DFT results

Q: What does rev-vdW-DF2 give for the band of the antisymmetric Hf-Cl stretch of Cl bonded to Hf (one mode per cell) at the reacting site after the step Sn-O-H* + HfCl4 → Sn-O-HfCl3* + HCl (earlier: SnCl4 binds at O-H and loses Cl as HCl, then H2O replaces the grafted group's Cl with OH, releasing HCl (three times)) on (101)-oriented alpha-cristobalite SiO2 with 4.9 Q3 Si-OH surface sites per nm² (1.6 nm² surface cell) (remark: such values missed their lab check in r2SCAN+rVV10; the product may have lower forms; less sure, as it couples to atoms that were held)?
A: The ω_harm is 310 cm-1.

Task: estimate the DD-RSH-CAM result for an indium atom occupying a carbon lattice site in Si2CN4 in No. 41 (remark: a lower state may be missing; an unsure finite-size correction; the carriers may be the host's own; a charge may not be stable; this method missed its lab check).
Answer: transition level ε(3-/5-) measured from the VBM 7.01 eV and transition level ε(3-/5-) measured down from the CBM 0.45 eV

Task: estimate the r²SCAN result for an H atom (neighbours Zn at 1.74 Å (which has 3 O), In at 2.00 Å (4 O); nearest O at 2.73 and 2.74 Å) at an O vacancy holding one H (charge +1; as H on metal; the missing O was bonded to 3 In and 1 Zn; nearest metals Zn at 2.0 Å, In at 2.3 Å, In at 2.4 Å, In at 2.8 Å and In at 2.8 Å) in amorphous oxide with a metal composition of In:Ga:Zn = 5:1:6 (remark: such values missed their lab check, which had only other elements; a learned potential made the glass).
Answer: NQCC C_Q for ²H 0.031 MHz and η (EFG) 0.82

Q: What does r2SCAN ΔSCF give for a Ga atom (neighbours O at 1.83, 1.87 and 1.92 Å; H at 1.65 Å; nearest metal Ga at 3.09 Å; 1.62 Å from the defect) at an O vacancy holding one H (charge -1; as H on metal; the missing O was bonded to 2 Ga and 2 Zn; nearest metals Ga at 1.6 Å, Ga at 2.1 Å, Zn at 2.4 Å, Zn at 3.3 Å and Zn at 3.4 Å) in amorphous ternary oxide containing gallium and zinc in a mole ratio of 2 to 1 (remark: not checked against measurements; a learned potential made the glass; metals trap two of the electrons; includes a lasting rearrangement of the glass; without the cell's charged background, about 0.2 eV higher per unit of positive charge)?
A: The Ga 2p BE shift vs. mean Ga BE of the defect-free film is -0.05 eV.

Task: estimate the HSE06 on r2SCAN geometries result for an O atom (bonded to 2 In and 1 Zn; 2.82 Å from the defect) at interstitial H (charge -1; as H on metal; nearest metals Zn at 1.7 Å, In at 2.0 Å, Zn at 2.5 Å, In at 3.1 Å and In at 3.3 Å) in amorphous In-Zn oxide (In:Zn = 2:1) (remark: such values missed their lab check; a learned potential made the glass; usually not the lowest form at this charge; includes a lasting rearrangement of the glass).
Answer: ¹⁷O quadrupole coupling constant (C_Q) 5.54 MHz

Q: What does PBEsol ΔSCF on r2SCAN+rVV10 geometries give for a Si atom (in C3H9Si; bonded to 3 C, and to O of the surface) of reacted SiMe3Cl (split into C3H9Si (on O) and Cl (on Zn)) on bare (10-10) facet of hexagonal wurtzite ZnO (adsorbate coverage of 0.75 per nm²) (remark: its lab check passed, but had no case like this; other products may be lower)?
A: The Si 2p3/2 core-level binding energy (CLBE, from the surface's pre-adsorption vacuum level, aligned to one measured peak) is 106.03 eV.

Task: estimate the r2SCAN+rVV10 result for restructured a-Si3N4 bearing F and NH, with 6.9 HF nm⁻² adsorbed (1.16 nm² supercell) (remark: a rebuilt layer, which a real surface needn't reach; one patch of a glass that a learned potential made).
Answer: Q_Bader (mean) of added H bound to 1 N 0.43 e and mean H-N bond length for added hydrogen bonded to 1 N 1.023 Å

Task: estimate the r2SCAN+rVV10 result for the reaction Ge-H* + InMe3 → Ge-InMe2* + CH4 (ligand exchange on a hydrogen-ended surface) on Ge(111) with one H atom bonded to every first-layer Ge atom (1.25 nm² supercell).
Answer: ZPE(TS) − ZPE(adsorbed state) -0.01 eV, zero-point vibrational energy (ZPVE) correction to the TS energy, relative to the separated reactants 0.01 eV, zero-point correction to E_ads before reaction 0.02 eV and ΔZPE of reaction (separated reactants → separated products) 0.10 eV